First-principles data

Within r2SCAN molecular dynamics, the recoil ejection of Hf from the surface of HfO2(-111) (monoclinic), bare then modified, O ⟶ 2 Cl at 3.1 nm⁻² (kick along the outward normal to the Hf atom, which has 4 Hf-O and 2 Hf-Cl bonds to the surface and lies 2.33 Å below the highest atom, 1.31 nm² cell at 0 K, one trajectory after a recoil of 21.91 eV, the departing fragment being the kicked atoms with any ligands that hung on them, less any that have broken away) (remark: may be off, as the trajectory didn't conserve energy well) is found to have a fragment magnetic moment from atomic-sphere integration, t = 10.52 fs of 0.00 μ_B, a fragment magnetic moment from atomic-sphere integration, t = 22.73 fs of 0.00 μ_B, a fragment magnetic moment from atomic-sphere integration, t = 36.5 fs of 0.00 μ_B, a fragment magnetic moment from atomic-sphere integration, t = 49.27 fs of 0.00 μ_B, a fragment magnetic moment from atomic-sphere integration, t = 67.8 fs of 0.00 μ_B and a fragment magnetic moment from atomic-sphere integration, t = 89.2 fs of 0.00 μ_B.

The recoil ejection of Al from the surface of surface obtained by adding 6.7 Br atoms per nm² to bare Al(110) (kick along the outward normal to the Al atom, which has 7 Al-Al and 2 Al-Br bonds to the surface and lies 2.24 Å below the highest atom, 0.90 nm² cell at 0 K, one trajectory after a recoil of 9.541 eV, the departing fragment being the kicked atoms with any ligands that hung on them, less any that have broken away) was studied in r2SCAN molecular dynamics, where its fragment magnetic moment from atomic-sphere integration, t = 239.16 fs equals 0.00 μ_B and its fragment magnetic moment from atomic-sphere integration, t = 256.16 fs equals 0.12 μ_B.